{"compound": "Li3Mg2ZnAs3", "space_group": "I-4m2, No. 119", "method": "DD-RSH-CAM with spin-orbit coupling", "calculated E_gap [eV]": 1.94}
{"compound": "Ni2Cu4Ga6Al3", "space_group": "P4/mmm, No. 123", "system": "(110) slab, non-spin-polarized", "method": "r2SCAN", "work function [eV]": 4.66}
{"compound": "marcasite LiO2", "space_group": "Pnnm, No. 58", "method": "HSE06", "calculated E_gap [eV]": 2.25}
{"compound": "orthorhombic HoCrO3", "method": "r2SCAN+U", "G-modulus [GPa]": 108, "Young modulus [GPa]": 277}
{"compound": "CaIn2GeN4", "space_group": "I-42m, No. 121", "method": "r2SCAN", "ΔHf [eV per atom]": -0.41}
{"compound": "SrTi3N4", "space_group": "R-3m, No. 166", "method": "r2SCAN", "net spin moment [μB/atom]": 0.00}
{"compound": "CaLaFeO4", "space_group": "Cmc2_1, No. 36", "system": "(131) slab", "method": "r2SCAN+U", "surface energy per unit area [J m-2]": 1.15}
{"compound": "Mo2Si", "space_group": "I4/mcm, No. 140", "method": "r2SCAN, from the Fermi surface", "mean free-carrier plasma frequency ωpl [eV]": 4.81}
{"compound": "Lu2O2Se", "space_group": "P6_3/mmc, No. 194", "method": "a fit to the RPA's screening (on r2SCAN's bands)", "screening parameter μ [Å⁻¹]": 1.41}
{"compound": "LiRuAlSi", "space_group": "F-43m, No. 216", "method": "r2SCAN", "net spin moment [μB/atom]": 0.00}
{"compound": "Mg2VO3", "space_group": "Immm, No. 71", "method": "PBEsol with ACBN0's U's", "mean ACBN0 U_p of the most electronegative anion [eV]": 9.6}
{"compound": "NaHCl2", "space_group": "R-3m, No. 166", "method": "r2SCAN+rVV10", "mass density [g/cc]": 1.78, "cohesion energy [eV per atom]": 2.88}
{"compound": "PbLaGaTiO6", "space_group": "R3", "method": "r2SCANh", "calculated smallest direct gap [eV]": 4.05, "calculated E_gap with SO coupling [eV]": 3.81, "mass density [g/cc]": 7.83, "ΔE vs. competing phases [meV atom⁻¹]": 38}
{"compound": "RbK2Bi2InS6", "space_group": "P-3m1, No. 164", "method": "HSE06", "highest Γ-point phonon frequency without LO–TO splitting (HSE06) [cm-1]": 281, "HSE06 integrated intensity of the strongest infrared band [km/mol per formula unit]": 2485, "volume-normalized sum of all IR mode intensities calculated with HSE06 [km/mol per Å³]": 18.59, "HSE06 intensity of the strongest IR band as a share of the total IR intensity [%]": 42, "frequency ω of the mode with the highest IR intensity at the HSE06 level [cm-1]": 120}
{"compound": "Cs4Si4Te3Se7", "space_group": "Cc, No. 9", "method": "r2SCAN+rVV10", "volume [Å3/atom]": 36.8}
{"compound": "ZnAlSbTe", "space_group": "R3m, No. 160", "system": "(10-11) slab", "method": "r2SCAN+rVV10", "remark": "may be polar", "surface energy per unit area [J m-2]": 0.80}